## Fe$_5$Si (P-3m1, no. 164), (11-20)-oriented surface, 3.9 Å slab
DFT (r2SCAN) results
density of states within about 0.2 eV of the Fermi energy: 0.736 states/eV per atom
spin polarization around the Fermi energy: -43.95 %
highest spin moment of any atom: 2.779 Bohr magnetons

## TiTaSi, (100) slab, film thickness ~11 Å, plane indexed on the ordered lattice, Nb replacing the outermost Ti atoms
hybrid DFT (HSE06) results
density of states within about 0.2 eV of the Fermi energy: 0.517 states/eV per atom